Calculations on L12 NbRh3(3 1 1) surface (t_film = 3.5 Å) with LDA yield a WF of 4.4 eV.
With PBEsol, we obtain for a (11-20) film of Y3C (about 7 Å thick, with La for the outermost Y) a WF of 2.6 eV.
With r2SCAN, we obtain for HfMoN2(11-20) surface (space group P-6m2, No. 187) (t_film = 4.4 Å) a WF of 3.9 eV.
With PBEsol, we obtain for a film with its surfaces parallel to the (100) planes of Rh3Sn4 (~12 Å thick) a WF of 4.3 eV.